Computed values

Q: What does DFT-HSE06 give for Li$_3$Zr$_4$Ni$_4$In$_3$Pb [R3m, No. 160]?
A: The E$_f$ is -0.5 eV per atom.